K<sub>5</sub>NaSe<sub>3</sub> (#189) was studied in DFT (PBE), where its density equals 2.228 g/cm³, its average nearest-neighbor distance equals 3.098 angstrom, its a-axis lattice constant equals 9.012 angstrom, its c lattice constant equals 4.825 angstrom and its average distance from the K site to its first coordination shell equals 3.468 angstrom. Within DFT (PBE), ZrTa<sub>2</sub>MoSi<sub>8</sub> (#21) is found to have a density of 7.180 g/cm³, an average nearest-neighbor distance of 2.557 angstrom, an a-axis lattice constant of 8.501 angstrom, a lattice parameter b of 8.721 angstrom, a c lattice constant of 4.827 angstrom and an average nearest-neighbor distance at the 14-coordinate Ta site of 2.891 angstrom. Within rev-vdW-DF2, Cr<sub>2</sub>OSeI<sub>2</sub> (#25) is found to have a density of 5.282 g/cm³, an average nearest-neighbor distance of 2.394 angstrom, an a-axis lattice constant of 3.516 angstrom, a lattice parameter b of 4.781 angstrom, a c lattice constant of 8.468 angstrom and an average nearest-neighbor distance at the 2-coordinate I site of 2.737 angstrom. Al<sub>4</sub>Se<sub>3</sub> (#166) was studied in rev-vdW-DF2, where its density equals 4.057 g/cm³, its average nearest-neighbor distance equals 2.714 angstrom, its a-axis lattice constant equals 3.746 angstrom, its c lattice constant equals 34.84 angstrom and its average nearest-neighbor distance at the 6-coordinate Al site equals 2.730 angstrom. Within DFT (PBEsol), TiVCN (#160) is found to have a density of 5.709 g/cm³, an average nearest-neighbor distance of 2.071 angstrom, an a-axis lattice constant of 2.945 angstrom, a c lattice constant of 14.50 angstrom and an average nearest-neighbor distance at the 6-coordinate V site of 2.069 angstrom. Within rVV10, HfSi<sub>3</sub>C<sub>2</sub>Ge<sub>2</sub> (#156) is found to have a density of 5.771 g/cm³, an average nearest-neighbor distance of 2.133 angstrom, an a-axis lattice constant of 3.238 angstrom, a c lattice constant of 13.69 angstrom and an average distance from the Hf site to its first coordination shell of 2.252 angstrom. Within DFT (PBEsol), AsBNP (#156) is found to have a density of 3.951 g/cm³, an average nearest-neighbor distance of 1.774 angstrom, an a-axis lattice constant of 3.033 angstrom, a c lattice constant of 6.896 angstrom and an average nearest-neighbor distance at the 3-coordinate As site of 2.068 angstrom. Ce2TiAlO6 (No. 123) was studied in DFT (PBEsol), where its density equals 6.717 g/cm³, its average nearest-neighbor distance equals 2.044 angstrom, its a-axis lattice constant equals 5.396 angstrom, its c lattice constant equals 3.830 angstrom and its average nearest-neighbor distance at the 12-coordinate Ce site equals 2.702 angstrom. Ge<sub>2</sub>Fe<sub>2</sub>O<sub>5</sub> (#164) was studied in rev-vdW-DF2, where its density equals 5.138 g/cm³, its average nearest-neighbor distance equals 1.992 angstrom, its a-axis lattice constant equals 3.225 angstrom, its c lattice constant equals 12.09 angstrom and its average nearest-neighbor distance at the 6-coordinate Fe site equals 2.384 angstrom. Ti (#229) was studied in DFT (PBE), where its density equals 4.609 g/cm³, its average nearest-neighbor distance equals 2.819 angstrom, its a-axis lattice constant equals 3.255 angstrom and its average nearest-neighbor distance at the 8-coordinate Ti site equals 2.819 angstrom. In experiments on it, the density is 4.35 g/cm³ (β, bcc, high-temperature phase) and a = 3.307 Å (β (bcc), above 900 °C). Within DFT (r2SCAN), CrTeO6 (P4/mbm) is found to have a density of 4.727 g/cm³, an average nearest-neighbor distance of 1.838 angstrom, an a-axis lattice constant of 5.119 angstrom, a c lattice constant of 7.389 angstrom and an average nearest-neighbor distance at the 6-coordinate Te site of 1.887 angstrom. Ga<sub>2</sub>AlNAs<sub>2</sub> (#119) was studied in DFT (PBE), where its density equals 4.779 g/cm³, its average nearest-neighbor distance equals 2.275 angstrom, its a-axis lattice constant equals 3.790 angstrom, its c lattice constant equals 15.98 angstrom and its average nearest-neighbor distance at the 4-coordinate N site equals 2.131 angstrom.